DFT results

Task: estimate the RPBE result for Al diffusion along the Σ3 (110) twist grain boundary in bcc Mo (remark: the same calculation in r2SCAN missed its lab check).
Answer: migration barrier of the pair of substitutional Al and a vacancy on Mo sites (along [1-12]) 1.23 eV and migration barrier of the pair of substitutional Al and a vacancy on Mo sites (along [1-1-1]) 1.03 eV